Simulation summary

| compound | symmetry | functional | mean atoms-in-molecules (AIM) basin volume for V [Å^3] | mean atoms-in-molecules (AIM) basin volume for Ni [Å^3] | mean atoms-in-molecules (AIM) basin volume for Rh [Å^3] |
|---|---|---|---|---|---|
| V3Ni2Rh3 intermetallic | No. 47 | DFT (r2SCAN) | 9.8 | 12.0 | 15.8 |